DFT results

C15 LaAl₂; PET-MAD-S 1.6 (machine-learned potential); lowest optical phonon at the zone centre (negative if imaginary): 84.12 cm⁻¹
Ge₃Si₂ (R3m, rhombohedral), under biaxial strain of -1.5% in the (100) plane; HSE06; theoretical smallest direct gap: 1.202 eV
CaCuSe2 (P4/mmm); MACE-MPA-0 (machine-learned potential); elastic constant C11: 104.7 GPa; elastic constant C12: 55.50 GPa; elastic constant C13: 16.52 GPa; elastic constant C33: 66.24 GPa; elastic constant C44: 7.54 GPa
LaYAl₂O₆ (P4/mmm, tetragonal); WC; theoretical band gap: 3.05 eV
Cu₅HgSbO₆ (P3̄1c, trigonal); PBE; density of states within about 0.4 eV of the Fermi level: 0.182 states/eV per atom
Ga5AlN6 (R3); GFN1-xTB (tight binding); elastic constant C44: 41.65 GPa; Poisson's ratio (Hill average): 0.274; Vickers hardness (empirical estimate): 7.852 GPa; longitudinal speed of sound in a polycrystal: 5.806 km/s; transverse speed of sound in a polycrystal: 3.241 km/s; elastic Debye temperature: 458.6 K
Mg2Pb4S5Se (P3m1); PBE; volume: 31.7 Å³ per atom
MoWTe₄ (C2/m, monoclinic); LDA (remark: doubtful: the k-points may have missed a band edge, or a crossing of bands); mean electron effective mass: 0.47 electron masses
Zr3Hf2S10 (I4/mmm), at 1.5 GPa; PBE; lattice constant a: 4.394 Å; lattice constant c: 31.09 Å; density: 5.263 g/cm³; mean distance to the nearest neighbour: 2.686 Å; mean distance from the S site to its 4 nearest neighbours: 2.691 Å
MoTe₂, 2D sheet; PBEsol; mean distance to the nearest neighbour: 2.701 Å; height between the outermost atoms: 3.603 Å; lattice constant a: 3.485 Å; mean distance from the Te site to its 3 nearest neighbours: 2.701 Å
HfMoO₄ (Cmmm, orthorhombic); LAK; net magnetic moment: 0.33 μB per atom
ZnSiN₂ (R3m, rhombohedral), under biaxial strain of +1.6% in the (0001) plane; PBEsol; volume: 10.8 Å³ per atom
InMnO₃ (P6₃/mmc, hexagonal), -2.4% (0001) biaxial strain, out-of-plane dimension fixed; PET-OMat-S (machine-learned potential) (remark: not the ground state); energy relative to the unstrained cell: 17.25 meV/atom; mean in-plane stress, positive in tension: -10.04 GPa
Mg₄SeTe₃ (I4̄2m, tetragonal); r2SCAN; mean electron effective mass: 0.23 electron masses
Mg2Zn3O5 (Imm2), +3% biaxial strain in the (010) plane; SevenNet-0 (machine-learned potential); energy relative to the unstrained cell: 14.75 meV/atom; mean in-plane stress, positive in tension: 6.335 GPa
SrPbAsBr (Pmm2, orthorhombic), at 1.5 GPa; GLLB-SC; theoretical smallest direct gap: 2.029 eV
WMoSe₂Te₂ (P3m1, trigonal), under biaxial strain of -1.5% in the (0001) plane; rev-vdW-DF2; lattice constant a: 3.366 Å; lattice constant c: 13.69 Å; density: 8.565 g/cm³; mean distance to the nearest neighbour: 2.604 Å; shortest distance from Se to its first shell of neighbours: 2.544 Å; longest distance from Se to its first shell of neighbours: 2.551 Å
Sc3BSn (Pm-3m), -2% uniaxial strain along [111]; PBE; energy relative to the unstrained cell: 3.837 meV/atom; uniaxial stress, positive in tension: -3.007 GPa
PtAuSi₂ (P2₁/m, monoclinic); PBE; formation energy: -0.25 eV per atom
LiBiO₃ (R3c, rhombohedral); PBEsol; volume: 11.6 Å³ per atom
GeF2 (P212121), +4.5% uniaxial strain along [001]; r2SCAN; theoretical smallest direct gap: 4.769 eV
Sr3ZnHF7 (Amm2); SevenNet-0 (machine-learned potential); lowest optical phonon at the zone centre (negative if imaginary): -172.8 cm⁻¹
cinnabar HgTe; PBE; shear modulus (Hill average): 7.59 GPa; Young's modulus (Hill average): 18.37 GPa; elastic constant C11: 19.01 GPa; elastic constant C12: 1.48 GPa; elastic constant C13: 7.22 GPa; elastic constant C33: 31.04 GPa [experimental value: HgTe (F-43m): shear modulus 14.6 GPa (290 K, Hill average from single-crystal stiffnesses), Young's modulus 39.4 GPa (290 K, Hill average from single-crystal stiffnesses)]
tetragonal SiS₂; PBEsol0; theoretical band gap: 4.47 eV